Computed values

formula	symmetry	system	functional	remark	result
bare W(110)	-	reaction [C2H3O2]* + WCl5 → Cl* + [C2H3O2]WCl4* at a full inhibitor layer of acetic acid (bound by AcOH → C2H3O2* + ½ H2; 7.4 per nm²), less one molecule per cell,, 1.48 nm² cell, gas at 10 Pa	transition-state theory on optB88-vdW//r2SCAN+rVV10	not checked against measurements; a structure isn't fully relaxed; an upper limit; each molecule is taken to wait as the bound ion; from a constrained structure, not a true saddle; the adsorbed precursor is ionized, so this holds only at about one per cell; the true top may be higher; with estimated vibrations	Arrhenius activation energy of the reaction from the adsorbed state (400 °C) 2.26 eV; log10 of the rate constant of the reaction from the adsorbed state in s⁻¹ (400 °C) -4.3
AlH3(N(CH3)3) adsorbed at the Al/Co-terminated (110) face of CoAl	-	-	RPBE//rev-vdW-DF2	the same calculation in rev-vdW-DF2 missed its lab check	adsorption energy (negative if bound) -2.48 eV; formation energy (against Al(s), CH4(g), NH3(g) and H2(g)) 0.90 eV
the gas-phase dissociative electron attachment e⁻ + SbClBr → SbCl⁻ + Br	-	-	ωB97M-V//ωB97X-D3(BJ)	not checked against measurements	thermochemical threshold energy at 0 K 1.06 eV
m-ZrO2 (-101) slab in vacuum (P21/c, 8 cation layers)	-	with 1 × (2 N in place of 3 O) per side per cell, in-plane cell area 35 Å²	LDA on r2SCAN+rVV10 geometries	not checked against measurements	surface energy (mean of both faces, relative to the crystal and free NH3 and H2O at 0 K) 3.6 J/m2; energy relative to the bulk monoclinic (P21/c) phase and free NH3 and H2O at 0 K 989.7 meV per cation; energy change from the bare film (per 3 O replaced by 2 N, taking up NH3 and giving off H2O, negative if favorable) 4.568 eV; magnitude of the difference between its faces' vacuum levels 0.01 eV
the reaction CHCHC(CHC)CHC* → CCHCCHC* + C2H2* on Ni(111)	-	-	rev-vdW-DF2	-	C-C distance in the transition state (breaking bond) 1.97 Å; magnitude of the transition state's imaginary frequency (rigid slab) 400 cm-1; net Bader charge on the adsorbate in the transition state -1.39 e; zero-point correction to the forward barrier -0.06 eV
gaseous W(PF3)	-	name: (trifluorophosphine)tungsten	PBE0-D3(BJ)//ωB97X-D3(BJ)	not checked against measurements; a ground state's spin is unsure	vertical electron affinity 1.03 eV; adiabatic electron affinity 1.28 eV
a free-standing (100) film of 6 cation layers cut from monoclinic (P21/c) Hf0.5Zr0.5O2	-	Hf and Zr in alternate planes, with 3 H2O taken up on each face per 27 Å² cell	one-shot HSE06 on r2SCAN+rVV10 orbitals and geometries	not checked against measurements	energy relative to the bulk monoclinic (P21/c) phase and free H2O at 0 K -69.7 meV per cation
RhSi	Pnma, orthorhombic	free-standing 0.58 nm diameter [010] nanowire, 6 atoms per unit cell, composition Rh3Si3	PBEsol on rescaled r2SCAN geometries	this method missed its lab check on elements' work functions	work function 4.34 eV
the reaction IrF6(g) + (CH3)2NNH2(g) → Ir(s) + 2 HCN(g) + 6 HF(g)	-	-	RPBE//rev-vdW-DF2	this method missed its lab check, putting depositions too far uphill	electronic reaction energy -3.47 eV; reaction free energy with each gas at 1 bar (200 °C) -8.08 eV; reaction free energy with each gas at 1 bar (300 °C) -8.95 eV; reaction free energy with each gas at 1 bar (400 °C) -9.83 eV
water-solvated [Ca(SO4)(H2O)5] complex	-	distorted pentagonal bipyramidal, singlet, ligand bound by 2 sulfuryl O; ligand, in any protonation state: sulfate	ωB97M-V/SMD//B3LYP-D4 with no outer waters	-	HOMO energy -9.798 eV; LUMO energy (may be a diffuse state) 0.437 eV; continuum solvation energy -356.2 kJ/mol; dipole moment 27.58 D
clean (110) surface of molybdenum	-	Ta atom (in Cl4Ta; bonded to 4 Cl, and to 4 Mo of the surface) of the adsorbed product of the step TaCl5 → TaCl4* + Cl*, coverage = 0.89/nm2	r2SCAN ΔSCF on r2SCAN+rVV10 geometries	not checked against measurements; the product may have lower forms; less sure for a transition metal in a compound	core-level Ta 4f7/2 binding-energy shift (relative to Ta bonded to 5 Cl in gaseous TaCl5, after adding the adsorbate-free surface's work function) -5.95 eV; initial-state part of the Ta 4f7/2 shift (relative to Ta bonded to 5 Cl in gaseous TaCl5, after adding the adsorbate-free surface's work function) -2.62 eV; final-state (screening) part of the Ta 4f7/2 shift (relative to Ta bonded to 5 Cl in gaseous TaCl5, after adding the adsorbate-free surface's work function) -3.33 eV
amorphous InGaZnO4 with a low mass density of 5.53 g cm⁻³	-	O atom (bonded to 2 In and 2 Zn at 1.89 to 2.19 Å), quenched structure 4, no defects	r2SCAN with semicore states	such values missed their lab check; a learned potential made the glass	quadrupole coupling C_Q of ¹⁷O -1.57 MHz